Computed values

| crystal | system | theory | remark | result |
|---|---|---|---|---|
| ZnO (P63mc) with V on 1.39% of the Zn sites (5.9×10²⁰ cm⁻³) | periodic array of neutral dopants, at the undoped r2SCAN lattice, no spin-orbit coupling | r2SCAN meta-GGA | the same calculation in HSE06 missed its lab check | EF − EV 2.109 eV; energy upshift ΔE of the fundamental absorption edge 0.962 eV; optical (conductivity) effective mass of electrons 0.400 m₀; Drude plasma frequency 1.42 eV |
| F-43m BP containing 6.7×10²⁰ cm⁻³ of Si_B defects (1.56% of B sites) | periodically repeated neutral dopants, lattice constants fixed at the undoped r2SCAN values, no SOC | r2SCAN meta-GGA | the same calculation in HSE06 missed its lab check | EF − EV 1.555 eV; optical (conductivity) effective mass of electrons 0.381 m₀; Drude plasma frequency 1.56 eV |
| R3m InGaZnO4 with 11.1% of the Zn atoms replaced by B (1.4×10²¹ cm⁻³) | Ga/Zn layer-ordered crystal, periodic neutral dopants on Cs sites, pristine r2SCAN cell, no SOC | HSE06 on r²SCAN geometries | this method missed its lab check; another form is close in energy, and other methods may prefer it | EF − EV 4.187 eV; energy upshift ΔE of the fundamental absorption edge 1.205 eV; optical (conductivity) effective mass of electrons 0.453 m₀; Drude plasma frequency 2.04 eV |
| BP (F-43m) with Si on 6.25% of the B sites (2.7×10²¹ cm⁻³) | periodic array of neutral dopants, at the undoped r2SCAN lattice, no spin-orbit coupling | LAK on r²SCAN geometries | the same calculation in HSE06 missed its lab check; the Fermi level is uncertain | EF − EV 2.101 eV |
| heavily Cl-doped GaN (P6₃mc) at a doping level of 6.1×10²⁰ cm⁻³ (1.39% of N replaced) | periodically repeated neutral dopants, lattice constants fixed at the undoped r2SCAN values, no SOC | LAK on r²SCAN geometries | the same calculation in HSE06 missed its lab check | EF − EV 3.964 eV; energy upshift ΔE of the fundamental absorption edge 1.453 eV; optical (conductivity) effective mass of electrons 0.463 m₀; Drude plasma frequency 1.91 eV |
| heavily S-doped InN (P6₃mc) at a doping level of 8.9×10²⁰ cm⁻³ (2.78% of N replaced) | periodically repeated neutral dopants, lattice constants fixed at the undoped r2SCAN values, no SOC | LAK on r²SCAN geometries | the same calculation in HSE06 missed its lab check | EF − EV 1.883 eV; energy upshift ΔE of the fundamental absorption edge 1.692 eV; optical (conductivity) effective mass of electrons 0.413 m₀; Drude plasma frequency 1.72 eV |
| BP (F-43m) with S on 3.12% of the P sites (1.3×10²¹ cm⁻³) | periodic array of neutral dopants, at the undoped r2SCAN lattice, no spin-orbit coupling | r2SCAN meta-GGA | the same calculation in HSE06 missed its lab check | EF − EV 1.692 eV; optical (conductivity) effective mass of electrons 0.434 m₀; Drude plasma frequency 2.06 eV |
| F-43m AlAs containing 3.4×10²⁰ cm⁻³ of S_As defects (1.56% of As sites) | periodically repeated neutral dopants, lattice constants fixed at the undoped r2SCAN values, no SOC | HSE06 on r²SCAN geometries | this method missed its lab check | EF − EV 2.286 eV; optical (conductivity) effective mass of electrons 0.364 m₀; Drude plasma frequency 1.14 eV |
| heavily I-doped ZnO (P6₃mc) at a doping level of 5.9×10²⁰ cm⁻³ (1.39% of O replaced) | periodically repeated neutral dopants, lattice constants fixed at the undoped r2SCAN values, no SOC | LAK on r²SCAN geometries | the same calculation in HSE06 missed its lab check | EF − EV 2.316 eV; energy upshift ΔE of the fundamental absorption edge 0.942 eV; optical (conductivity) effective mass of electrons 0.397 m₀; Drude plasma frequency 1.43 eV |
| La-doped cubic SrTiO3 (Pm-3m) with 6.25% of the Sr sites substituted (1.0×10²¹ cm⁻³) | periodically repeated neutral dopants, lattice constants fixed at the undoped r2SCAN values, no SOC | HSE06 on r²SCAN geometries | this method missed its lab check; forms that distort the whole host were lower | EF − EV 3.565 eV; optical (conductivity) effective mass of electrons 0.689 m₀; Drude plasma frequency 1.45 eV |
| GaSb (F-43m) with Si on 1.56% of the Ga sites (2.7×10²⁰ cm⁻³) | periodic array of neutral dopants, at the undoped r2SCAN+rVV10 lattice, no spin-orbit coupling | LAK on r²SCAN geometries | the same calculation in HSE06 missed its lab check; the sampled k-points may miss some valleys | EF − EV 1.086 eV; energy upshift ΔE of the fundamental absorption edge 0.363 eV; optical (conductivity) effective mass of electrons 0.166 m₀; Drude plasma frequency 1.51 eV |
| wz-CdSe (P6_3mc) with 1.39% In substitution on the Cd sublattice, 2.4×10²⁰ cm⁻³ | regular array of uncharged dopant atoms, r2SCAN+rVV10-optimized cell of the undoped host, spin-orbit effects omitted | LAK on r²SCAN geometries | the same calculation in HSE06 missed its lab check | EF − EV 2.156 eV; energy upshift ΔE of the fundamental absorption edge 0.776 eV; optical (conductivity) effective mass of electrons 0.279 m₀; Drude plasma frequency 1.10 eV |
| MgZnO2 (Pmc21) with Ga on 6.25% of the Mg sites (1.3×10²¹ cm⁻³) | ordered alloy, periodic array of neutral dopants, at the undoped r2SCAN lattice, no spin-orbit coupling | HSE06 on r²SCAN geometries | this method missed its lab check | EF − EV 4.709 eV; energy upshift ΔE of the fundamental absorption edge 0.879 eV; optical (conductivity) effective mass of electrons 0.477 m₀; Drude plasma frequency 1.96 eV |
| Si-doped cubic BN (F-43m) with 6.25% of the B sites substituted (5.3×10²¹ cm⁻³) | periodically repeated neutral dopants, lattice constants fixed at the undoped r2SCAN values, no SOC | HSE06 on r²SCAN geometries | this method missed its lab check; the Fermi level is uncertain | EF − EV 6.582 eV |
| R3m InGaZnO4 with 11.1% of the Zn atoms replaced by Ge (1.4×10²¹ cm⁻³) | Ga/Zn layer-ordered crystal, periodic neutral dopants on Cs sites, pristine r2SCAN cell, no SOC | r2SCAN meta-GGA | the same calculation in HSE06 missed its lab check | EF − EV 3.591 eV; energy upshift ΔE of the fundamental absorption edge 1.849 eV; optical (conductivity) effective mass of electrons 0.611 m₀; Drude plasma frequency 2.48 eV |